First-principles data

formula  symmetry  functional  D(EF) [per eV per atom]
Mg8Zn2In  Immm  r2SCAN  0.31
monoclinic CoPtTe4  C2/m  r2SCAN+rVV10  0.28